Simulation summary

Task: estimate the r²SCAN result for AlAs:O (F-43m, N_O = 3.4×10²⁰ cm⁻³, 1.56% of As sites) (periodic array of neutral dopants, at the undoped r2SCAN lattice, site symmetry 3m, no spin-orbit coupling) (remark: not checked against measurements).
Answer: proportion of the CBM wavefunction residing on O 0.4 % and E_c(minority spin) − E_c(majority spin) 0.020 eV